First-principles data

With r2SCAN+rVV10 shifted to the HSE06 gap, we obtain for SrAc2S4 in I-42d an onset of direct absorption at 1 per μm of 3.74 eV, a calculated onset above band gap of 0.37 eV, an onset of direct absorption at 10 per μm of 4.04 eV, a direct absorption at 589 nm of 0.00 per μm and an efficiency of an ideal solar cell 0.5 μm thick by direct absorption of 0.6 %.